Simulation summary

r2SCAN+rVV10 predicts that AlPO3 [R-3] has a bulk modulus B0 of 65 GPa.
r2SCAN+rVV10 gives Cd2P6O17 [No. 14] a bulk modulus B0 of 44 GPa.
DFT-r2SCAN predicts that Sr2Cu3O4Cl2 [No. 139] has a bulk modulus B0 of 64 GPa.
DFT-PBE predicts that Pr3Cr4Si6C2 [Cmmm] has a bulk modulus B0 of 136 GPa.
DFT-r2SCAN predicts that cubic perovskite rubidium lead fluoride has a bulk modulus B0 of 45 GPa.
DFT-r2SCAN predicts that IrSbAs [P21/c] has a bulk modulus B0 of 149 GPa.
r2SCAN+rVV10 predicts that HoOI [No. 129] has a bulk modulus B0 of 39 GPa.
r2SCAN+rVV10 gives TlAgCdSe2 [No. 156] a bulk modulus B0 of 38 GPa.